Calculated properties

Mn5Sn3 [P63/mcm] / WC / electronic density of states near the Fermi level (within about 0.4 eV) 0.661 states/eV per atom / spin polarization ratio near the Fermi energy -41.29 % / largest single-site spin moment (m_max) 3.415 Bohr magnetons
InNaO [P4/mmm] / PBE / electronic density of states near the Fermi level (within about 0.4 eV) 0.228 states/eV per atom
SnSi11 [P3m1], -2.25% biaxial strain in the (0001) plane, other dimensions held / r2SCAN / electronic density of states near the Fermi level (within about 0.4 eV) 0.069 states/eV per atom / mean in-plane stress σ_∥ (positive = tensile) -5.694 GPa
BiPd [Cmc21], +1.5% uniaxial strain along [100] / PBE / electronic density of states near the Fermi level (within about 0.4 eV) 0.471 states/eV per atom / E_strained − E_unstrained 0.681 meV per atom / axial stress under uniaxial loading (tensile positive) 0.638 GPa
Au4Ag5Sn3 [P3m1] / LDA / electronic density of states near the Fermi level (within about 0.4 eV) 0.235 states/eV per atom
Cd4Sn2S4TeSe [Amm2] / PBE (remark: doubtful) / electronic density of states near the Fermi level (within about 0.4 eV) 0.166 states/eV per atom
Nb3MoRu5Co3 [Pmm2], +1% uniaxial strain along [001] / LDA / electronic density of states near the Fermi level (within about 0.4 eV) 1.023 states/eV per atom / E_strained − E_unstrained 0.591 meV per atom / axial stress under uniaxial loading (tensile positive) 2.021 GPa
Hf2ZrCN2 [C2/m], C2/m order / PBE / electronic density of states near the Fermi level (within about 0.4 eV) 0.260 states/eV per atom / E − E(C2 ordering) -0.894 meV per atom
HfTa [Cmmm] / PBE / electronic density of states near the Fermi level (within about 0.4 eV) 1.573 states/eV per atom
ZnMn2Te4 [Fd-3m], +1.6% biaxial strain in the (110) plane, other dimensions held / PBE / electronic density of states near the Fermi level (within about 0.4 eV) 0.459 states/eV per atom / spin polarization ratio near the Fermi energy 52.93 % / largest single-site spin moment (m_max) 3.728 Bohr magnetons / E_strained − E_unstrained 3.885 meV per atom / mean in-plane stress σ_∥ (positive = tensile) 1.616 GPa
Mn3AlC [Pm-3m], no spin / PBEsol / electronic density of states near the Fermi level (within about 0.4 eV) 1.535 states/eV per atom / energy relative to the FM-initialized state 123.3 meV per Mn atom
hollandite KRu4O8 / SCAN / electronic density of states near the Fermi level (within about 0.4 eV) 0.573 states/eV per atom
Ti6VSiC4 [P-6m2], +3% biaxial strain in the (10-10) plane / PBEsol / electronic density of states near the Fermi level (within about 0.4 eV) 0.539 states/eV per atom / spin polarization ratio near the Fermi energy 1.17 % / largest single-site spin moment (m_max) 0.705 Bohr magnetons / mean in-plane stress σ_∥ (positive = tensile) 9.879 GPa
ZrTaC2 [Pmm2], -2.25% biaxial strain in the (001) plane, other dimensions held / PBEsol / electronic density of states near the Fermi level (within about 0.4 eV) 0.267 states/eV per atom / mean in-plane stress σ_∥ (positive = tensile) -17.76 GPa
Al2B4N5As [P3m1] / PBE+D3(BJ) (remark: doubtful: the k-mesh, or the interpolation on it, may be too coarse) / electronic density of states near the Fermi level (within about 0.4 eV) 0.162 states/eV per atom
Co2SSe [P3m1] / rev-vdW-DF2 / electronic density of states near the Fermi level (within about 0.4 eV) 0.956 states/eV per atom
Li3FeN2 [Ibam], -0.5% uniaxial strain along [010] / PBEsol / electronic density of states near the Fermi level (within about 0.4 eV) 0.377 states/eV per atom / spin polarization ratio near the Fermi energy -30.29 % / largest single-site spin moment (m_max) 0.570 Bohr magnetons / E_strained − E_unstrained 0.255 meV per atom / axial stress under uniaxial loading (tensile positive) -1.219 GPa
WMoAl10 [P312] / PBE+rVV10L / electronic density of states near the Fermi level (within about 0.4 eV) 0.182 states/eV per atom
NbW3O8 [Cmmm] / vdW-DF-cx / electronic density of states near the Fermi level (within about 0.4 eV) 0.323 states/eV per atom
Fe7Rh4Ni3 [Pm] / PBEsol / electronic density of states near the Fermi level (within about 0.4 eV) 1.152 states/eV per atom / spin polarization ratio near the Fermi energy 2.30 % / largest single-site spin moment (m_max) 2.561 Bohr magnetons
SnSi7 [P21/m], +1.6% uniaxial strain along [001], other dimensions held / GFN1-xTB (tight binding) / electronic density of states near the Fermi level (within about 0.4 eV) 0.131 states/eV per atom / E_strained − E_unstrained 2.651 meV per atom / axial stress under uniaxial loading (tensile positive) 2.236 GPa
HfWTi2O8 [C222], +3% biaxial strain in the (001) plane / r2SCAN / electronic density of states near the Fermi level (within about 0.4 eV) 0.325 states/eV per atom / spin polarization ratio near the Fermi energy 89.57 % / largest single-site spin moment (m_max) 0.861 Bohr magnetons
Zr2CN [Pmmm] / LDA (VWN) / electronic density of states near the Fermi level (within about 0.4 eV) 0.266 states/eV per atom
jacutingaite (Pt2HgSe3) / PBE / electronic density of states near the Fermi level (within about 0.4 eV) 0.184 states/eV per atom